First-principles data

Formula; Space group; System; Theory; Remark; Change of the net moment by a vacancy [μB]
Cu2MgGeTe4; I-42m; neutral Te vacancy; r2SCAN+rVV10; -; 0.00
Ti₃O₃N₂; Cmcm; neutral missing nitrogen atom; r²SCAN; -; 0.00
ZrSbSe; Immm; neutral missing zirconium atom; r2SCAN+rVV10; -; 0.00
Hf₃SnO₈ (hafnium tin oxide); P1; neutral missing oxygen atom; r²SCAN; -; 0.00
Sn2As2Te5; P-3m1; neutral As vacancy; r2SCAN+rVV10; -; 0.00
intermetallic ScAgSn₂; P4/mmm; neutral missing tin atom; r²SCAN; -; 0.00
intermetallic CaAuIn; Pnma; neutral missing gold atom; r²SCAN; -; 0.00
MgIn2GeN4; I-42m; neutral N vacancy; r²SCAN; unsure; 0.00
Cd₃BeTe₄ (cadmium beryllium telluride); P4̄3m; neutral missing cadmium atom; r2SCAN+rVV10; -; 1.27
CuAu-ordered In₀.₅Al₀.₅As; P4̄m2; neutral missing indium atom; r2SCAN+rVV10; -; 2.59
wurtzite MgSe; P6₃mc; neutral missing magnesium atom; r²SCAN; -; 0.00
SrCd₂P₂ (strontium cadmium phosphide); P3̄m1; neutral missing cadmium atom; r²SCAN; -; 0.00